Measurements on ZnSe (F-43m) find a thermal conductivity of 18 W/(m K) (polycrystal, CVD) and a thermal conductivity of 18 W/(m K) (300 K, CVD material). Within Boltzmann equation in PET-MAD, on a structure that the potential relaxed and DFT didn't, ZnSe (F-43m) (temperature: 300) is found to have a relative coherence contribution to the lattice thermal conductivity at 300 K (BTE, machine-learned potential) of 0.96 %, a proportion of heat-carrying phonon scattering due to 4-phonon interactions at 300 K (Peierls-Boltzmann equation, machine-learning force field) of 15.8 %, a phonon mean free path at which the normalized cumulative κL reaches 0.5 (BTE with an MLFF, T = 300 K) of 140.1 nm, a κ_lat (a axis, 300 K, MLIP-BTE) of 21.61 W m-1 K-1, a b-axis lattice thermal conductivity at 300 K (machine-learned interatomic potential, phonon BTE) of 21.61 W m-1 K-1 and a lattice thermal conductivity along [001] at 300 K obtained by solving the BTE with MLIP force constants of 21.61 W m-1 K-1.

Within HSE06, La₄Pd₃Te (#194) is found to have a theoretical band gap Eg of 0.00 eV.

AgIn₂AsS₂ (#9) (start: r²SCAN, carriers: electrons) was studied in G0W0@r2SCAN, with spin-orbit coupling where it matters, averaged at 300 K, over all directions, where its average electron effective mass (G0W0) equals 0.111 m0.

Within r²SCAN, the (10-12) surface of Ca2VO3 (P-3m1) is found to have an ionisation energy of 1.54 eV.